DFT results

At the PBEsol level, Ru2 Si1 Zn1 [P4/mmm] shows a minimum optical phonon frequency ω_min at the Γ point (imaginary modes negative) of 128.1 cm-1. According to PET-OMat-S (machine-learned potential), B3 Fe4 [C2/c] has a minimum optical phonon frequency ω_min at the Γ point (imaginary modes negative) of 156.1 cm-1.